Simulation summary

compound	symmetry	method	RI (long-wavelength limit)	optical dielectric constant	refractive index at 589 nm	optical anisotropy Δn in the long-wavelength limit	optical birefringence at 589 nm	V-number
S$_{4}$Br$_{2}$O$_{15}$	P1	r2SCAN+rVV10 shifted to the HSE06 gap	1.85	3.42	1.90	0.351	0.406	23